Simulation summary

## Si-I, interstitial Fe complexed with a substitutional Au atom, charge -1, spin 2, about Cs symmetry, nucleus: Au with 4 Si at 2.32 to 2.44 Å and 1 Fe at 2.53 Å, part of the defect, 2.53 Å from the atom with the most spin
PBEsol on HSE06 geometries results
remark: the ground state is unsure; another electronic state than HSE06's; not a gapped ground state in this method
net spin on the atom (in its Voronoi cell): 0.138 electrons

## HfO2 [Pca21, orthorhombic], Ta at the Hf position complexed with C at the O position, charge 0, spin 1/2, on the O site with 3 Hf at a mean 2.10 Å, about C1 symmetry, nucleus: Hf with 6 O at 2.04 to 2.27 Å and 1 C at 2.24 Å, 2.24 Å from the atom with the most spin
r²SCAN on HSE06 geometries results
remark: this charge is never the stable one; the electron may be partly the host's own
net spin on the atom (in its Voronoi cell): 0.003 electrons

## ZrHfO4 [Pc, monoclinic], Y at the Hf position complexed with La at the Zr position, polar orthorhombic phase, Hf and Zr in alternate (001) planes, charge -1, spin 1/2, about C1 symmetry, nucleus: La with 8 O at 2.27 to 2.84 Å, part of the defect, 2.33 Å from the atom with the most spin
r²SCAN on HSE06 geometries results
remark: this charge is never the stable one
net spin on the atom (in its Voronoi cell): 0.032 electrons

## 4H-SiC [P63mc, hexagonal], Be at the Si position complexed with B at the C position, 4H polytype, charge -2, spin 1/2, on the hexagonal site of Si and the quasi-cubic site of C, about Cs symmetry, nucleus: Si with 3 C at 1.89 to 1.91 Å and 1 B at 1.91 Å, 1.91 Å from the atom with the most spin, mean of 2 alike
r²SCAN on HSE06 geometries results
net spin on the atom (in its Voronoi cell): 0.016 electrons

## monoclinic ZrO2 [P21/c], Nb on Zr's site next to a vacancy of O, charge -1, spin 1, on the O site with 4 Zr at a mean 2.21 Å, about C1 symmetry, nucleus: Zr with 6 O at 2.08 to 2.20 Å, 3.31 Å from the atom with the most spin
PBEsol on HSE06 geometries results
net spin on the atom (in its Voronoi cell): 0.078 electrons

## zircon-type HfSiO4, Ti at the Hf position complexed with a Si-on-Hf antisite defect, charge -1, spin 1/2, about Cs symmetry, nucleus: Si with 4 O at 1.63 to 1.65 Å, 3.12 Å from the atom with the most spin
HSE06 hybrid DFT results
net spin on the atom (in its Voronoi cell): 0.001 electrons
net s spin on the atom (in its PAW sphere): 0.001 electrons
net p spin on the atom (in its PAW sphere): 0.001 electrons

## 3C-GaP, P-on-Ga antisite defect, charge -1, spin 1/2, about C3v symmetry, nucleus: Ga with 4 P at 2.36 Å, 7.77 Å from the atom with the most spin, mean of 6 alike
PBEsol on HSE06 geometries results
net spin on the atom (in its Voronoi cell): 0.007 electrons

## zinc-blende GaAs [F-43m, cubic], O at the As position complexed with B at the Ga position, charge 0, spin 1/2, about C3v symmetry, nucleus: Ga with 4 As at 2.46 Å, 7.62 Å from the atom with the most spin, mean of 3 alike
r²SCAN on HSE06 geometries results
remark: this charge is never the stable one
net spin on the atom (in its Voronoi cell): 0.005 electrons